formula & space group & case & theory & result \\
\hline
chalcopyrite CuAlSe2 & I-42d & (101) surface, ending in Cu over Se and Cu, from the bulk band edges & DFT (r2SCAN) & E$_{vac}$ − E$_{CBM}$ 3.7 eV \\
nowackiite (Cu$_{6}$Zn$_{3}$As$_{4}$S$_{12}$) & - & point defect V$_\text{Cu}$, 9b site (0.04, 0.59, 0) & DD-RSH-CAM & (0/-1) thermodynamic transition level above the valence band edge 0.39 eV; (0/-1) thermodynamic transition level below the conduction band edge 1.56 eV \\
CaMo0.25Se0.75O4 & I41/a & random alloy & hybrid DFT (HSE06) & theoretical band gap in the presence of spin-orbit coupling 5.34 eV \\
copper cadmium aluminum sulfide CuCdAlS$_{3}$ & Cm, no. 8 & - & DFT (r2SCAN) & theoretical direct gap E$_{g}$^dir 1.08 eV \\